AgTa3 (space group Pm-3m, No. 221) was studied in WC, where its volume per atom equals 17.5 Å3/atom.

Within PET-OMAD-S (machine-learned potential), NbHfC2 (space group P4/mmm, No. 123) (1/1 SL) is found to have a bulk modulus B of 254 GPa.

Within PBEsol, wurtzite CdSe (space group P63mc) is found to have a min. optical phonon freq. at Γ (imag. as negative) of 29.81 cm⁻¹, an isotropic average of the lattice thermal conductivity tensor at 300 K of 7.582 W/(m K), an in-plane (⊥ c) lattice thermal conductivity at 300 K of 7.298 W/(m K), a lattice thermal conductivity in the c direction at 300 K of 8.150 W/(m K) and a κl,avg (300 K, no isotope scattering) of 7.797 W/(m K). As measured, it has a thermal conductivity of 0.09 W/(cm K) (hexagonal), a thermal conductivity of 6.2 W/(m K) (hexagonal, point group 6mm, single crystal, in the basal plane, 293 K) and a thermal conductivity of 6.9 W/(m K) (hexagonal, point group 6mm, single crystal, along c, 293 K).

orthorhombic TlI was studied in PBE, where its computed Eg^dir equals 2.064 eV. When it is measured, the band gap is 2.8 eV.

Within HSE06@PBE, cubic perovskite KMgF3 (space group Pm-3m) (on the lattice of RbMgF3) is found to have a computed Eg^dir of 9.376 eV.

Within PBEsol, loellingite FeAs2 is found to have a min. optical phonon freq. at Γ (imag. as negative) of 128.5 cm⁻¹, an isotropic average of the lattice thermal conductivity tensor at 300 K of 37.75 W/(m K) and a κl,avg (300 K, no isotope scattering) of 37.97 W/(m K).

ilmenite-type MgSiO3 (under 9 GPa) was studied in PBE, where its computed energy band gap equals 6.37 eV. As measured, MgSiO3 (enstatite, Pbca) at ambient pressure has a band gap of 8.8 eV (300 K, normal-incidence specular reflectance).

Within rigid-ion Morse (force field), rutile SnO2 (space group P42/mnm, No. 136) (biaxially strained by +4.5% in the (001) plane) is found to have an E(ε) − E(0) of 55.95 meV/atom and a mean in-plane stress σ∥ (positive = tensile) of 15.34 GPa.